Calculated properties

1. tetragonal CuHf2As3 in P-4m2, No. 115: rev-vdW-DF2 enthalpy of formation -0.72 eV/atom
2. orthorhombic Mg2LiCuV2O8 in Amm2, No. 38: RPA@r2SCAN enthalpy of formation -2.42 eV/atom
3. CsNbO3 in R3m: WC enthalpy of formation -2.44 eV/atom
4. tetragonal TiPtCu2 in I4/mmm, No. 139: PBEsol enthalpy of formation -0.44 eV/atom
5. rhombohedral ordered Sr0.5Ca0.5S in R-3m, No. 166: PET-MAD-S 1.6 (machine-learned potential) enthalpy of formation -2.49 eV/atom
6. AuCu3Zn4 in P4/mmm: PBEsol enthalpy of formation -0.13 eV/atom
7. MnPdNi2 in P4/mmm: PET-OMat-S (machine-learned potential) enthalpy of formation -0.13 eV/atom
8. tetragonal HfRu2Cd in P4/mmm, No. 123: LDA enthalpy of formation -0.17 eV/atom
9. CdZn7S6Se2 in P3m1: PET-OMAD-S (machine-learned potential) enthalpy of formation -0.75 eV/atom
10. triclinic Li2Tl2STeSe2 in P1, No. 1: MACE-MPA-0+D3(BJ) (machine-learned potential) enthalpy of formation -0.59 eV/atom
11. trigonal Sc2Ru3Sn in P-3m1, No. 164: PBEsol enthalpy of formation -0.51 eV/atom
12. monoclinic In3GaAs3Sb in Cm, No. 8: HSE06 (remark: doubtful: it includes the strain energy of another functional's geometry) enthalpy of formation -0.31 eV/atom
13. hexagonal Ru3Sb in P63/mmc, No. 194: MS-B86bl enthalpy of formation 0.21 eV/atom
14. tetragonal NiAuAgIn in I-4m2, No. 119: AM05 enthalpy of formation -0.06 eV/atom
15. tetragonal Rb5AgO2Te in P4/mmm, No. 123: HSE06 enthalpy of formation -0.99 eV/atom
16. tetragonal MgTiPdIn in P4mm, No. 99: PET-OMat-S (machine-learned potential) enthalpy of formation -0.39 eV/atom
17. Hf6Mo2WPd3 in Cmmm: HSE06 enthalpy of formation -0.45 eV/atom
18. tetragonal CaScRh2 in P4/mmm, No. 123: LDA enthalpy of formation -0.70 eV/atom
19. monoclinic Ba3Zn2Sb4 in C2/m, No. 12: PET-OMat-S (machine-learned potential) enthalpy of formation -0.74 eV/atom
20. cubic Ti3TaN in Pm-3m, No. 221: HSE06 enthalpy of formation -0.80 eV/atom
21. monoclinic Cu2MgSiSe2Te2 in C2, No. 5: r2SCAN+rVV10 enthalpy of formation -0.46 eV/atom
22. triclinic Ba2Al3GaO8 in P1, No. 1: PBEsol enthalpy of formation -2.87 eV/atom
23. trigonal LaZrNi2Ge2 in P-3m1, No. 164: MACE-MPA-0 (machine-learned potential) enthalpy of formation -0.77 eV/atom
24. trigonal InGa2Al3P6 in P3m1, No. 156: PET-OMat-S (machine-learned potential) enthalpy of formation -0.47 eV/atom